Computed values

According to PBEsol on HSE06 geometries, the vacancy–vacancy complex (Vac_{O}–Vac_{O}) in polar orthorhombic hafnium oxide [Pca21] (charge -1, spin 1/2, on the O site with 4 Hf at a mean 2.18 Å and the O site with 4 Hf at a mean 2.18 Å, about C1 symmetry, nucleus: Hf with 6 O at 2.09 to 2.33 Å, 3.39 Å from the atom with the most spin) (remark: hardly checked against measurements for such a metal; this charge is never the stable one; the electron may be partly the host's own; the orbital term is left out, and may be large; the isotropic part lacks core polarization) has a ¹⁷⁷Hf Fermi contact hyperfine interaction of -9.90 MHz and an axial part (A∥ − A_iso)/2 of the ¹⁷⁷Hf hyperfine tensor of -1.98 MHz.